| formula | symmetry | system | functional | remark | result |
|---|---|---|---|---|---|
| orthorhombic lanthanum lutetium oxide | - | uniaxial ε_[100] = +2%, ε_⊥ = 0 | r²SCAN | - | mean distance to the nearest neighbour 2.251 Å; shortest distance from O to its first shell of neighbours 2.215 Å; longest distance from O to its first shell of neighbours 2.555 Å |
| tetragonal Au₂ZnCl₄ | I4̄, #82 | - | WC | - | hole mass (harmonic mean over directions) 1.898 m_e |
| In5As2Sb3 | R3m | -0.75% biaxial strain in the (11-20) plane | GGA-PBEsol | without LO-TO splitting | top optical phonon 208 cm-1 |
| V2MoN3 | R32 | on the lattice of Ta2MoN3 | DFT-LDA | - | density of states within about 0.2 eV of the Fermi level 0.528 states/eV per atom |